[rev-vdW-DF2] Cp adsorbed on Rh(211): minimum adsorbate–surface C–Rh distance = 2.17 Å, length of the longest C-C bond within the adsorbed species = 1.48 Å